Q: What does DFT-LDA give for ScAg3Zn8 (space group P3m1)?
A: The computed band gap is 0.00 eV.